Computed values

DFT (r2SCAN) predicts that the Ag<sub>5</sub>Cu<sub>2</sub>I<sub>8</sub>(100) surface (P-42m) has a surface formation energy of 0.1 J/m². DFT (r2SCAN) predicts that the CoPt(001) surface (C2/m) has a surface formation energy of 1.5 J/m². DFT (r2SCAN) gives the CoPtP(201) surface (Pnma) (treated as non-magnetic) a surface formation energy of 1.5 J/m². DFT (r2SCAN) predicts that the (11-1) surface of alpha-SrSiO3 (C2/c) has a surface formation energy of 0.8 J/m². DFT (r2SCAN) gives the Cs<sub>2</sub>Pt(CN)<sub>4</sub>(001) surface (I4/mcm) a surface formation energy of 0.1 J/m². DFT (r2SCAN) gives the PaCo<sub>2</sub>Si<sub>2</sub>(001) surface (I4/mmm) a surface formation energy of 2.2 J/m². DFT (r2SCAN) predicts that the (01-1) surface plane of CaY<sub>7</sub>Si<sub>3</sub>O<sub>16</sub>(AsO<sub>4</sub>) (P1) has a surface formation energy of 1.2 J/m². DFT (r2SCAN) gives the digadolinium carbide(01-13) surface (P-3m1) a surface formation energy of 0.8 J/m².